DFT results

formula & system & theory & remark & thermodynamic threshold energy at 0 K [eV] \\
\hline
gas-phase dissociative ionization e⁻ + InCl3(NHMe2) → InCl2(NHMe2)⁺ + Cl + 2 e⁻ & - & r2SCAN-D4//ωB97X-D3(BJ) & not checked against measurements & 10.85 \\
gas-phase ion-pair dissociation e⁻ + Si(O)H → SiH⁺ + O⁻ + e⁻ & - & ωB97M-V//ωB97X-D3(BJ) & not checked against measurements & 12.23 \\
gas-phase dissociative ionization e⁻ + SeMe(SiH3) → SeMe + SiH3⁺ + 2 e⁻ & - & ωB97M-V//ωB97X-D3(BJ) & not checked against measurements & 11.08 \\
the gas-phase dissociative electron attachment e⁻ + LaBr3 → LaBr2⁻ + Br & - & CCSD(T)//ωB97X-D3(BJ) & not checked against measurements & 3.09 \\
gas-phase dissociative electron attachment e⁻ + GeHEt2 → GeHEt + C2H5⁻ & - & ωB97M-V//ωB97X-D3(BJ) & not checked against measurements & 2.14 \\
gas-phase WCl$_3$⁺ production via e⁻ + WCl$_3$(OH) → WCl$_3$⁺ + OH + 2e⁻ & - & r2SCAN-D4//ωB97X-D3(BJ) & not checked against measurements; a ground state's spin is unsure & 12.30 \\
gas-phase dissociative ionization e⁻ + nPrNH2 → NH2CH2CH2⁺ (rearranged) + CH3 + 2 e⁻ & parent molecule: propylamine & B2GP-PLYP-D3(BJ)//ωB97X-D3(BJ) & this method's mean absolute error is over its lab check's limit & 8.89 \\
gas-phase dissociative ionization e⁻ + CH2CHO → CH2=C=O⁺ + H + 2 e⁻ & parent molecule: vinoxy radical & CCSD(T)//ωB97X-D3(BJ) & not checked against measurements & 11.08 \\
gas-phase ion-pair formation e⁻ + Ti(OMe)3(SMe) → Ti(OMe)2(SMe)⁺ + OCH3⁻ + e⁻ & - & B2GP-PLYP-D3(BJ)//ωB97X-D3(BJ) & not checked against measurements & 9.23 \\
gas-phase ion-pair formation e⁻ + MoEtCl4 → MoCl4⁻ + C2H5⁺ + e⁻ & - & PBE0-D3(BJ)//ωB97X-D3(BJ) & not checked against measurements & 6.37 \\
the gas-phase dissociative ionization e⁻ + InH(OH)2 → InH(OH)⁺ + OH + 2 e⁻ & - & PBE0-D3(BJ)//ωB97X-D3(BJ) & not checked against measurements & 10.71 \\
gas-phase ion-pair formation e⁻ + S(OH)(OiPr) → S(OiPr)⁺ + OH⁻ + e⁻ & - & ωB97M-V//ωB97X-D3(BJ) & not checked against measurements & 9.85 \\
gas-phase dissociative ionization e⁻ + Si(allyl)H3 → SiH3 + allyl⁺ + 2 e⁻ & - & B2GP-PLYP-D3(BJ)//ωB97X-D3(BJ) & not checked against measurements & 11.00 \\
the gas-phase dissociative ionization e⁻ + MoOCl(NMe2) → MoCl(NMe2) + O⁺ + 2 e⁻ & - & PBE0-D3(BJ)//ωB97X-D3(BJ) & not checked against measurements; a ground state's spin is unsure & 20.14 \\
gas-phase ion-pair formation e⁻ + MoCl3(OtBu) → MoCl3⁻ + OtBu⁺ (rearranged) + e⁻ & - & r2SCAN-D4//ωB97X-D3(BJ) & not checked against measurements & 7.18 \\
gas-phase dissociative electron attachment e⁻ + Ta(vinyl)Cl4 → TaCl4 + C2H3⁻ & - & PBE0-D3(BJ)//ωB97X-D3(BJ) & not checked against measurements & 2.17 \\
gas-phase dissociative electron attachment e⁻ + Nb(NtBu)F → NbF + NtBu⁻ & - & PBE0-D3(BJ)//ωB97X-D3(BJ) & not checked against measurements & 5.00 \\
gas-phase electron-impact dissociative ionization e + CHF$_2$OCH$_3$ → CHF$_2$OCH$_2$⁺ + H + 2e & parent molecule: difluoromethyl methyl ether & r2SCAN-D4//ωB97X-D3(BJ) & - & 11.93 \\
dissociative electron capture by gaseous MoHCl$_4$ to give MoHCl$_3$ + Cl⁻ & - & PBE0-D3(BJ)//ωB97X-D3(BJ) & not checked against measurements & -1.18 \\
dissociative electron capture by gaseous GeH$_3$Cl to give GeH$_3$ + Cl⁻ & - & r2SCAN-D4//ωB97X-D3(BJ) & not checked against measurements & 0.47 \\
gas-phase dissociative ionization e⁻ + Fe(CO)3(NCMe) → Fe(CO)3⁺ + MeCN + 2 e⁻ & NCMe: acetonitrile & B2GP-PLYP-D3(BJ)//ωB97X-D3(BJ) & not checked against measurements; spin-contaminated & 8.20 \\
gas-phase dissociative electron attachment e⁻ + AlH(SMe) → Al(SMe) + H⁻ & - & CCSD(T)//ωB97X-D3(BJ) & not checked against measurements & 1.07 \\
Ir(CO)⁻ + PH$_3$ channel of dissociative attachment to Ir(CO)(PH$_3$) in the gas phase & - & r2SCAN-D4//ωB97X-D3(BJ) & not checked against measurements; includes a large, rough spin-orbit shift & 0.57 \\
V⁻ + H channel of DEA to gaseous VH & - & ωB97M-V//ωB97X-D3(BJ) & not checked against measurements & 2.04 \\